M'-TaYO₄ in P2/c, Tb_Y, growth conditions giving the lowest defect formation energy; r²SCAN with HSE06 band edges; defect formation energy at mid-gap 0.05 eV
(010) CdC₁₀N₂H₈I₂ surface in Cmmm, top layer H₂I, then 2 H, from the bulk band edges; r²SCAN+rVV10; E_vac − E_CBM 3.5 eV
ZnGaInO₄ in P2/m, V_Ga–Hf_In center, modeled as an ordered alloy; DFT (r2SCAN) (remark: the host may rearrange around Hf_In–v_Ga(+1); Hf_In–v_Ga can rearrange into a lower defect); (−1/+1) thermodynamic transition level above the valence band edge 0.23 eV
Ba₂P₂TeO₉ in P1̄, Hᵢ, growth conditions giving the lowest defect formation energy; r²SCAN with HSE06 band edges; formation energy E_f of the defect with charge +1 for a Fermi level at the top of the valence band -1.75 eV; formation energy E_f of the defect with charge 0 for a Fermi level at the top of the valence band 2.17 eV; formation energy E_f of the defect with charge -1 for a Fermi level at the top of the valence band 4.88 eV